DFT results

TaNbP2 (space group P-6)
functional: r²SCAN+rVV10+SOC
volume: 18 Å³ per atom

LiCd3 (space group Pm-3m)
functional: DFT (r2SCAN)
volume: 20 Å³ per atom